Calculated properties

## SiO2 on Si(001) under 1.5% biaxial compression, Si dangling bond (backed by three Si) (charge -1; 0.5 Å into the Si from the interface; nearest its centre are Si at 0.0 Å, Si at 2.4 Å and Si at 2.4 Å) in a stack
PBEsol on HSE06 geometries results
remark: atoms' shifts narrowly missed their lab check; one small model of the interface
defect-induced initial-state Si 2p CLS of a single atom at 0.0 Å from the centre of the defect: -1.00 eV
defect-induced Si 2p BE shift without final-state effects (mean of 2 atoms 2.4 Å from the defect center, lower signed value of the 2 site types there): -0.51 eV
defect-induced initial-state Si 2p binding-energy shift for one atom 2.4 Å from the defect center (higher-valued of 2 site types at that distance): -0.45 eV
defect-induced initial-state O 1s CLS of a single atom at 3.1 Å from the centre of the defect: -0.30 eV
defect-induced initial-state O 1s CLS of a single atom at 3.3 Å from the centre of the defect: -0.48 eV
defect-induced initial-state O 1s CLS of a single atom at 3.5 Å from the centre of the defect: -0.31 eV

## SiO2 on relaxed Si0.75Ge0.25(001), Ge dangling bond (backed by two Si and one Ge) (charge +1; 1.8 Å into the Si0.75Ge0.25 from the interface; nearest its centre are Ge at 0.0 Å, Si at 2.3 Å and Ge at 2.4 Å) in a stack
PBEsol on HSE06 geometries results
remark: atoms' shifts narrowly missed their lab check; one small model of the interface; the alloy is an ordered stand-in
defect-induced initial-state Si 2p CLS of a single atom at 3.8 Å from the centre of the defect: 0.39 eV
defect-induced Si 2p BE shift without final-state effects (mean of 2 atoms 3.9 Å from the defect center, lower signed value of the 2 site types there): 0.33 eV
defect-induced initial-state Si 2p binding-energy shift for one atom 3.9 Å from the defect center (higher-valued of 2 site types at that distance): 0.42 eV
defect-induced initial-state O 1s CLS of a single atom at 4.0 Å from the centre of the defect: 0.23 eV

## Si3N4 on the polar faces of Al0.25Ga0.75N, N vacancy (charge -1; 0.8 Å into the Al0.25Ga0.75N from the interface at the N face (000-1) of Al0.25Ga0.75N; nearest its centre are Si at 1.6 Å, Ga at 1.8 Å and Ga at 1.8 Å) in a stack
PBEsol on HSE06 geometries results
remark: atoms' shifts narrowly missed their lab check; one small model of the interface
defect-induced initial-state Si 2p CLS of a single atom at 1.6 Å from the centre of the defect: -0.44 eV
defect-induced ΔEB(Ga 2p) (initial state, averaged over 2 atoms 1.8 Å from the defect center): -0.41 eV
defect-induced initial-state Ga 2p CLS of a single atom at 1.9 Å from the centre of the defect: -0.56 eV
change in N 1s binding energy on introducing the defect (initial-state model, single atom, lower in value of 2 kinds of site 2.7 Å from the defect centre): -0.39 eV
defect-induced initial-state N 1s binding-energy shift for one atom 2.7 Å from the defect center (higher-valued of 2 site types at that distance): -0.11 eV
defect-induced initial-state N 1s CLS of a single atom at 2.9 Å from the centre of the defect: -0.22 eV